Computed values

* gaseous AlMe2I: PBE0-D3(BJ) dipole moment 2.17 D, HOMO level -7.33 eV, calculated E_gap (HOMO-LUMO) 6.35 eV, ZPE correction to the electronic energy 188.4 kJ mol⁻¹, absolute entropy at 298 K (standard state) 371 J/(mol K), harmonic wavenumber of the strongest infrared band 744 cm^-1
* substrate-free HfO2 film 8 cation layers thick, cut parallel to the (110) plane of the cubic Fm-3m crystal, bare: one-shot HSE06 on r²SCAN+rVV10 orbitals and geometries (remark: not checked against measurements) polymorph energy of the bulk from which the slab was cut, measured from the monoclinic (P21/c) bulk 238.1 meV per cation